DFT results

With r2SCAN meta-GGA, we obtain for rhombohedral Hf6InN(0001) surface (space group R-3) a surface energy of 1.8 J/m2.
Calculations on monoclinic Ca3Al2As4(100) surface (space group C2/c) with r2SCAN meta-GGA yield a surface energy of 0.7 J/m2.
Calculations on the (221) surface of FeSi (space group Pm-3m) (no spin) with r2SCAN meta-GGA yield a surface energy of 2.4 J/m2.
Calculations on tetragonal NbCoRu(103) surface (space group I4mm) with r2SCAN meta-GGA yield a surface energy of 2.5 J/m2.
With r²SCAN+rVV10, we obtain for tetragonal LiPbInO4(001) surface (space group P4322) (remark: may be polar) a surface energy of 1.2 J/m2.
Calculations on the (11-1) surface of Hg12Cd11VO24 (space group C2/m) with r2SCAN meta-GGA yield a surface energy of 0.6 J/m2.
With r2SCAN meta-GGA, we obtain for orthorhombic perovskite calcium ruthenium trioxide(121) surface a surface energy of 1.4 J/m2.
Calculations on hexagonal In2TeSe(11-24) surface (space group P-6m2) with r2SCAN meta-GGA yield a surface energy of 0.5 J/m2.